* RhCs3ClF5 (space group No. 11): hybrid DFT (HSE06) computed energy gap 4.26 eV
* CsAuTe (space group Pmma): r²SCAN+rVV10 calculated density 6.51 g/cm³, signed distance to the hull of all other phases (positive above) -57 meV per atom, cohesive energy per atom 3.16 eV/atom
* LuNaKF5 (space group No. 12): r²SCAN+rVV10 wavenumber of the lowest optical phonon at the Γ point -35 cm-1, highest Γ-point phonon frequency including LO–TO splitting 492 cm-1
* Rb2SrTe2O6 (space group No. 148): DFT (PBEsol) formation energy per atom -1.71 eV/atom
* BeGeN2 (space group No. 6): hybrid DFT (HSE06) formation energy per atom -0.69 eV/atom
* hexagonal lutetium trihydroxide: DFT (r2SCAN) mean atomic volume 8.2 Å3/atom
* Ta3MgH4 (space group No. 10): DFT (r2SCAN) calculated density 11.24 g/cm³, signed distance to the hull of all other phases (positive above) 177 meV per atom, cohesive energy per atom 4.42 eV/atom, DOS(EF) 0.27 per eV per atom
* CdLi4P2 (space group No. 166): r²SCAN+rVV10 static k value 9.0
* CaTa2O6 (space group P-31m): DFT (r2SCAN) calculated density 6.91 g/cm³, cohesive energy per atom 7.14 eV/atom
* RhCsGe (space group No. 129): r²SCAN+rVV10 mean atomic volume 26.9 Å3/atom
* Ir2ThSi2 (space group No. 129): DFT (r2SCAN) calculated density 12.89 g/cm³, signed distance to the hull of all other phases (positive above) -95 meV per atom, cohesive energy per atom 7.07 eV/atom, DOS(EF) 0.53 per eV per atom
* CuGeAs (space group No. 198): DFT (PBE) formation energy per atom 0.13 eV/atom
* Pd2Li7 (space group No. 164): DFT (r2SCAN) mean atomic volume 14.9 Å3/atom
* SrPoF4 (space group I4/mcm): DFT (r2SCAN) mean atomic volume 17.2 Å3/atom
* SnZrTe (space group No. 129): r²SCAN, for the best-conducting or the mean polarisation first plasmon energy Ep (best-conducting or mean polarisation) 17.27 eV
* Ni12SrB6 (space group No. 166): a learned potential, quasi-harmonic to first order, on a structure that the potential relaxed and DFT didn't αc (300 K, MLIP) 8.4 ppm/K
* orthorhombic thallous fluoride (space group No. 57): optB86b-vdW magnetization M 0.00 μ_B/atom
* HgCuTeI (space group No. 160): hybrid DFT (HSE06) computed energy gap 0.95 eV
* KNaCa2C2O6F2 (space group No. 164): hybrid DFT (HSE06) (remark: without LO-TO splitting) highest phonon wavenumber at q = 0 (without LO–TO splitting) 1535 cm-1
* Cu2CoSiS4 (space group I-42m): DFT (r2SCAN) formation energy per atom -0.56 eV/atom
* RaSrHf2O6 (space group Cmcm): DFT (PBEsol) computed energy gap 3.77 eV
* Na3HTe (space group Pm-3m): DFT (r2SCAN) magnetization M 0.00 μ_B/atom
* LiRaCl3 (space group R-3c): hybrid DFT (HSE06) computed energy gap 6.19 eV
* B2O3 (space group P32): r²SCAN, of the electrons alone, at long wavelengths refractive index 1.716, double refraction 0.007 [experimental value: B2O3 (amorphous): refractive index 1.463 (at 589 nm); B2O3 (hexagonal, P3121): size of the birefringence 0.033]